DFT results

crystal  case  functional  remark  common logarithm of the net per-site reaction rate in s⁻¹ at 150 °C, competition from other reactions ignored  common logarithm of the net per-site reaction rate in s⁻¹ at 250 °C, competition from other reactions ignored  common logarithm of the net per-site reaction rate in s⁻¹ at 350 °C, competition from other reactions ignored  common logarithm of the net per-site reaction rate in s⁻¹ at 450 °C, competition from other reactions ignored
(101) surface of α-cristobalite SiO2 with 4.9 Si–H bonds per nm²  reaction Si-H* + MoCl5 → Si-Cl* + MoHCl4, 1.63 nm² cell, gas at 10 Pa  transition-state theory on optB88-vdW//r2SCAN+rVV10  r2SCAN+rVV10 missed its lab check on sticking probabilities  -5.1  -4.3  -3.8  -3.3